VPdAu in I4mm, No. 107, (110) slab, 3.9 Å slab
functional: GGA-PBEsol
work function: 4.78 eV

MgTaRuIr in F-43m, No. 216, (110) slab, 11.0 Å slab
functional: HSE
work function: 4.31 eV

Mn2Ir, thin (010)-oriented layer, ~7 Å thick, outermost Ir replaced by Co
functional: HSE
remark: doubtful
work function: 3.59 eV

Sc6Ag5Sn, thin (001)-oriented layer, ~7 Å slab cut parallel to {110} of the cubic parent structure, with Cu occupying the outermost Ag sites
functional: WC
remark: doubtful
work function: 2.75 eV

MgSc3Pd2, thin (110)-oriented layer, with a thickness of about 12 Å
functional: GAM
work function: 3.54 eV

TiCoAl in I4mm, No. 107, (100) slab, 7.0 Å slab
functional: GGA-PBEsol
work function: 3.91 eV

SrLa4Se5 in I4/mmm, No. 139, (001) slab, 15.1 Å slab
functional: GGA-PBEsol
work function: 2.58 eV

TiRu3Al2 in Cmmm, No. 65, (010) slab, 12.7 Å slab
functional: HSE
work function: 4.74 eV

VMo4GeSi2 in I4/mcm, No. 140, (101) slab, 8.6 Å slab
functional: BLYP
work function: 3.72 eV

Sc2Cu2Bi in P4/mbm, No. 127, (101) slab, 8.4 Å slab
functional: GGA-PBEsol
work function: 3.37 eV

Zr2AuGe2 in P4/mbm, (100) surface, 13.6 Å film
functional: MS1
work function: 3.48 eV

Ti3GeC in Cmcm, No. 63, (110) slab, 9.1 Å slab
functional: HSE
work function: 3.50 eV

NiPt in I41/amd, No. 141, (001) slab, 7.6 Å slab
functional: GGA-PBEsol
work function: 5.47 eV

ZrTiSi, (001) film, about 7 Å thick (on the ordered crystal's own axes)
functional: DFT-LDA
work function: 3.50 eV

NiAs-type palladium monotelluride, (11-20) slab, 12.5 Å slab
functional: HSE12s
work function: 4.88 eV

ScHfAg, thin (001)-oriented layer, thickness ≈ 12 Å, indexed as {001} in the underlying tetragonal cell, Y substituted for the outermost Sc
functional: SOGGA
work function: 3.58 eV